We ran DFT (r2SCAN) on a Ga atom occupying a Zn lattice site (Ga_Zn) (site 2 of 3) in CdZn3O4 (Pm) (1 in 12) and found that its lattice constant a is 5.368 Å, its lattice constant b is 3.300 Å, its lattice constant c is 5.854 Å, its mean distance from the doped site to its 4 nearest neighbours is 1.873 Å and its change in volume per atom is 0.355 %.